GaFe3Mg2 (R-3m) | HSE06 | density of states N(E) averaged over approximately EF ± 0.2 eV: 0.373 states/eV per atom | degree of spin polarisation around EF: -20.53 % | largest single-site spin moment (m_max): 2.984 Bohr magnetons
Ru2MnTi (P4/mmm) | PBEsol | density of states N(E) averaged over approximately EF ± 0.2 eV: 0.536 states/eV per atom | Fermi-surface average of vF: 4.322 10⁵ m/s | degree of spin polarisation around EF: 55.43 % | largest single-site spin moment (m_max): 2.982 Bohr magnetons | magnetocrystalline anisotropy K per atom (K > 0 for an easy axis): 0.055 meV atom⁻¹ | magnetocrystalline anisotropy constant K (K > 0 for an easy axis): 0.649 MJ/m³